Calculated properties

* polar orthorhombic (Pca21) ZrO2 with Y on 12.5% of the cation sites and compensating vacancies on 3.12% of the O sites, clamped to the polar phase's (001) plane at +2% biaxial strain, in its own lowest orientation, one quasi-random Zr28Y4O62 cell: r2SCAN+rVV10 (remark: not checked against measurements) shortest pseudocubic lattice parameter 5.044 angstrom, median of the three pseudocubic lattice parameters 5.203 angstrom, longest pseudocubic lattice constant 5.388 angstrom
* polar orthorhombic hafnia [No. 29], H_i-Al_Hf associate, charge 0, C1 symmetry, local vibrational mode: the highest of 2, mainly a stretch of O-H: PBEsol at r2SCAN's lattice (remark: rough, as the stretch pulls hard on its neighbours) harmonic wavenumber ν̃ 3205 cm^-1
* bare a-InGaZnO4 (amorphous InGaZnO4) surface, band of the umbrella of CH3 bonded to Al (one mode per cell) at the reacting site after the step AlMe2* → AlMe* + Me* (earlier: AlMe3 monomer dissociates at its bond to Me), cell area 1.2 nm²: rev-vdW-DF2 (remark: not checked against measurements; one small patch, and a learned potential made the glass; the product may have lower forms) absolute IR intensity A per cell (E-field perpendicular to the surface) 4.6 km/mol
* α-cristobalite SiO2(101) with a single-silanol surface concentration of 4.9 × 10¹⁴ cm⁻², reaction O-Al(OMe)2* + H2O → O-Al(OH)(OMe)* + MeOH (co-reactant's ligand exchange; following O-H* + Al(OMe)3 → O-Al(OMe)2* + MeOH; the grafted Al is bonded to one O and one OH of the surface), 1.63 nm² supercell: r2SCAN+rVV10 (remark: this method missed its lab check on barriers; the path ends above the lowest product, and the step's own rise may be far lower) maximum rise in energy from any state to a later one on the full reaction and desorption profile 2.20 eV
* bixbyite In2O3 [Ia-3], Mg on In's site next to Zn on In's site, charge 0, on the In site with 6 O at 2.13 to 2.23 Å, atom: O with 1 O at 1.52 Å, 1 Mg at 2.05 Å and 2 In at 2.37 to 2.39 Å, 2.1 Å from the defect: r2SCAN ΔSCF (remark: such values missed their lab check; less sure, as charge may have moved towards the hole) O 1s XPS chemical shift relative to the defect-free host 2.08 eV, core-hole screening component of the oxygen 1s XPS chemical shift vs. the defect-free crystal 0.25 eV
* 6-layer stack of BN in Ab Ca Ab Ca Ab Bc stacking, anion positions in capital letters, lowest atomic plane first: DFT (LDA) (remark: not checked against measurements) theoretical bandgap energy 4.1 eV
* cleavage of the Si–Si bond in the Si cluster model Si(SiH3)(OH)2-SiH3 by aqueous F⁻, 4 additional explicit water molecules, 1 M etchant, associative mechanism: LC-ωPBE-D3(BJ)/SMD//B3LYP-D4 (remark: this method missed its lab check) Gibbs energy of activation at 25 °C taken as the largest increase from the reactants or any preceding minimum 58.8 kJ mol⁻¹, base-10 logarithm of the per-bond Eyring rate in s⁻¹ at 25 °C and an etchant concentration of 1 mol L⁻¹ 2.5
* bare buckled-dimer Ge(100)-p(2×2) surface, band of the symmetric C-H stretch of CH2 bonded to C and N (the lower in wavenumber of 2 such; one mode per cell) at the reacting site after the step Hf(NEtMe)4 → Hf(NEtMe)3* + NEtMe*, cell area 1.3 nm²: rev-vdW-DF2 (remark: not checked against measurements; the product may have lower forms) absolute IR intensity A per cell (E-field perpendicular to the surface) 20 km/mol
* elementary step SiH2OC(CF3)(CHC(CF3)(O))* → SiH2* + hfac* over Ir(100), hfac: hexafluoroacetylacetonate: rev-vdW-DF2 (remark: this method missed its lab check; the saddle is mainly another motion than the bond's breaking; further bonds break past the saddle) E_a from the adsorbed reactant 0.30 eV
* RP-phase Ba4Ti3O10, (001) film at 0% biaxial strain, space group Fmm2, the ideal Ruddlesden-Popper cell's axes a ≤ b, single domain at 0 K and fixed strain: DFT (PBEsol) (remark: the same calculation in r2SCAN+rVV10 missed its lab check; the cell is polar, so this may be a frozen ferroelectric's response) cross-plane relative permittivity ε_r from the D–E chord between ±1 MV/cm 39.0, induced out-of-plane polarisation at a field of 1 MV/cm 3.37 μC/cm², stored energy density at an out-of-plane field of 1 MV/cm 1.68 J/cm³
* amorphous indium-zinc oxide (1:5 In:Zn), O atom (bonded to 4 Zn at 1.91 to 2.14 Å), melt-quench model no. 4, without defects: LAK on r2SCAN geometries (remark: such values missed their lab check; a learned potential made the glass) ¹⁷O C_Q -2.10 MHz
* amorphous gallium-zinc oxide (2:1 Ga:Zn), Ga atom (with a share of the trapped electrons; neighbours O at 1.88, 1.92 and 2.06 Å; nearest metal Zn at 2.41 Å; 2.23 Å from the defect) at an O vacancy (charge 0; the missing O was bonded to 2 Ga and 2 Zn; nearest metals Zn at 2.1 Å, Ga at 2.2 Å, Ga at 2.2 Å, Zn at 2.3 Å and Ga at 3.5 Å): r2SCAN ΔSCF (remark: not checked against measurements; a learned potential made the glass) Ga 2p core-level binding energy shift relative to the Ga average in the defect-free film -0.79 eV